Calculations on NiKO₂ (P4/nmm) with r2SCAN yield a volume of 14.0 Å³ per atom.